Calculated properties

lanthanum oxyselenide [I4/mmm, No. 139] was studied in DFT-r2SCAN, where its computed band gap E$_g$ equals 2.95 eV. Within DFT-r2SCAN, Ni$_2$Pt$_6$W [C2/m, No. 12] is found to have an ε′(633 nm) of -12 and an imaginary part of the dielectric constant at a wavelength of 633 nm of 36. Cu6TiNbSe8 [P-42m] was studied in DFT-r2SCAN, where its compression modulus equals 34 GPa. Within DFT-r2SCAN, NiVZr$_2$ [P4/mmm, No. 123] is found to have a volume of 17.6 A^3/atom. Within DFT-r2SCAN, Ba$_3$O$_4$Sr [Cmmm, No. 65] is found to have a band gap pressure coefficient of -40.4 meV/GPa, a computed ∂E$_g$/∂(ln V) of 3.20 eV, a computed V(∂E$_g$^dir/∂V) of 3.20 eV and a bulk modulus (K) of 79.1 GPa. LaPdGa2Ge [Imm2] was studied in DFT-r2SCAN, where its unscreened plasma energy of the conduction electrons equals 3.79 eV, its lowest unscreened intraband plasma energy over electric-field directions equals 2.95 eV, its position of the lowest plasmon resonance equals 13.65 eV, its interband absorption onset energy equals 0.33 eV, its total solar absorptance of an opaque surface equals 43 % and its luminous transmittance of a 10 nm thick film equals 19 %. Au$_2$CuHfSc$_2$Zn$_3$ [Amm2, No. 38] was studied in DFT-r2SCAN, where its elastic shear modulus equals 38.2 GPa, its modulus of elasticity equals 103 GPa, its Poisson's ratio σ equals 0.35, its density equals 9.85 g/cm³, its bulk modulus (K) equals 117 GPa and its universal anisotropy factor A$_U$ equals 2.5. Within r2SCAN+U, CrTaO5 [Pnma] is found to have a computed energy gap E$_g$ in the insulating spin channel of 2.49 eV.